DFT results

[r2SCAN meta-GGA] CsAsH (C2/m): a-axis length = 12.16 Å, b-axis length = 5.702 Å, lattice parameter c = 5.136 Å, D_calc = 3.897 g cm⁻³, mean nearest-neighbour (NN) spacing = 2.064 Å, interaxial angle β in the conventional cell = 91.24 degrees
[GGA-PBEsol] Rh-Pt-Ni compound RhPt5Ni4 (P4/mmm): magnetic moment per atom = 0.3 μ_B/atom
[GGA-PBEsol] Fe-Ir compound Fe2Ir3 (C2/m), 120° magnetic spiral: electronic DOS in a window of about ±0.4 eV centered on the Fermi energy = 1.124 states/eV per atom, largest local spin magnetic moment μ_spin = 2.142 Bohr magnetons, energy relative to the FM-initialized state = -27.49 meV per Fe atom
[GGA-PBEsol] HfCs2Cl4Br2 (C2/m): enthalpy of formation = -2.0 eV atom⁻¹
[HSE06 hybrid DFT] copper silver gallium selenide CuAgGa2Se4 (Fmm2): computed Eg = 0.8 eV
[GGA-PBEsol] Mg-Hf-Ti-Ag compound Mg3HfTi2Ag6 (Cmmm), uniaxial strain ∥ [100]: +2%: computed Eg = 0.0 eV
[HSE06 hybrid DFT] lead tin zinc selenide Pb2SnZnSe4 (P4/mmm), with the lattice vectors of Pb2SnZnS4: computed Eg = 0.0 eV
[r2SCAN meta-GGA] Ta-W compound Ta3W5 (R32): cell volume per atom = 17 A^3/atom
[HSE03] Mn-Co-Fe compound MnCo2Fe9 (P4/mmm) (remark: doubtful: the cell isn't fully relaxed): computed Eg = 0.0 eV
[HSE06 hybrid DFT] GaIn2AlP3Sb (Pm), (001) in-plane biaxial strain of +1.6%, no out-of-plane cell relaxation: mean nearest-neighbour (NN) spacing = 2.469 Å, shortest bond length from P to its first coordination sphere = 2.384 Å, longest P bond length in the first coordination shell = 2.681 Å
[optB88-vdW] ZnSr2BN3 (P4/mmm): electronic DOS in a window of about ±0.2 eV centered on the Fermi energy = 0.094 states/eV per atom
[HSE06 hybrid DFT] Nb-Pt-Al compound NbPt2Al5 (I4/mmm): computed Eg = 0.0 eV
[PET-OMAD-S (machine-learned potential)] La-Pd-Ga-Al compound La2Pd4GaAl3 (P-4m2), -3.6% axial strain along [001] at fixed cross-section (remark: doubtful: it relaxed to a cell whose proportions differ from the given one's by over 8%): E_strain = 9.203 meV per atom, longitudinal stress in uniaxial tension (+) or compression (−) = -4.506 GPa
[LAK] CrMoO6 (P4/mmm): electronic DOS in a window of about ±0.2 eV centered on the Fermi energy = 0.446 states/eV per atom
[r2SCAN meta-GGA] Sc2Ru4GaSn (P4/mmm): enthalpy of formation = -0.5 eV atom⁻¹
[DFT-LDA] Ca2Ba2As2O (I4/mmm) (remark: doubtful: it includes the strain energy of another functional's geometry): enthalpy of formation = -1.9 eV atom⁻¹